{"formula": "initially clean Pt(111) after adsorption of 1.2 O atoms per nm²", "case": "0.80 nm² surface cell", "xc": "r2SCAN+rVV10", "remark": "from a provisional projection; r2SCAN+rVV10's magnetism here may be an artefact", "mean ICOHP of the intact back bonds to Pt before the modification (surface Pt bonded to 1 O of the added atoms) [eV]": -1.08, "mean ICOHP of the intact back bonds to Pt after the modification (surface Pt bonded to 1 O of the added atoms) [eV]": -0.93}